Simulation summary

crystal & case & method & remark & quadrupole coupling constant C_Q of ¹¹⁵In [MHz] \\
\hline
low-density a-InGaZnO$_{4}$ (ρ = 5.24 g/cm³) & In atom (bonded to 5 O; 2.68 Å from the defect) at interstitial H (charge +1; as a hydroxyl; nearest metals Zn at 2.4 Å, Zn at 2.4 Å, In at 2.7 Å, In at 2.7 Å and In at 2.7 Å) & LAK on r2SCAN geometries & such values missed their lab check, which had only other elements; a learned potential made the glass & 400 \\